Simulation summary

Q: What does r²SCAN+rVV10 give for LaSeF(10-10) on a CaHCl(001) substrate?
A: The W_sep is 0.444 J m⁻², the shortest nearest-neighbor distance across the interface is 2.19 Å and the interface dipole (ID) is -0.726 eV.

Task: estimate the r²SCAN+rVV10 result for NiB(010) on a Fe2B(101) substrate.
Answer: W_sep 3.21 J m⁻², shortest nearest-neighbor distance across the interface 1.83 Å and work function difference (film minus the substrate) 0.990 eV

Q: What does r2SCAN meta-GGA give for Ta3In on HfO2 (remark: a learned potential made the glass)?
A: The separated-electrode WF is 4.10 eV and the unrelaxed work of adhesion is 1.31 J m⁻².

Q: What does r²SCAN+rVV10 give for Y2C(0001) on a c-BN(110) substrate (remark: this method failed a lab check: work of separation)?
A: The W_sep is 1.94 J m⁻².

Task: estimate the r²SCAN+rVV10 result for 2L-TiTeS.
Answer: out-of-plane interlayer stiffness 58.4 GPa/nm, in-plane interlayer spring constant per unit area (k_∥) 17.0 GPa/nm and interlayer gap d_gap (nucleus to nucleus) 3.25 Å

Q: What does HSE06 with spin-orbit coupling where it matters, over all directions give for In2AlP3 [I-4m2]?
A: The average electron effective mass is 0.18 m₀.

Task: estimate the r²SCAN+rVV10 result for Im-3m Na(110) on I4/mcm Nb5Si3(100), fit 4.
Answer: W_sep 1.37 J m⁻², shortest nearest-neighbor distance across the interface 2.90 Å and work function difference (film minus the substrate) -1.47 eV

Q: What does r²SCAN+rVV10 with HSE06 band edges give for a BP(100)/NaScO2(10-14) junction?
A: The valence band step from the substrate to the film is 2.88 eV and the conduction band step from the substrate to the film is -0.956 eV.